Formula, Space group, Case, Method, Result
iron monosilicide, #221, "As_Fe, 1 in 16", PBEsol+DMFT, maximum long-time d-shell magnetic moment in the paramagnetic phase 0.220 Bohr magnetons; largest instantaneous d-shell moment m_inst 1.616 Bohr magnetons
Ca3GeN, #221, -, r2SCAN+rVV10, DOS near EF (about ±0.4 eV) 0.636 states/eV per atom
Al4CuTi, #139, -, hybrid DFT (HSE06), DOS near EF (about ±0.4 eV) 0.559 states/eV per atom
ordered CdSe0.5Te0.5, #6, "V_Te[0] (site 1 of 3), 24-atom cell, from the pure elements", DFT (r2SCAN), defect formation energy 2.79 eV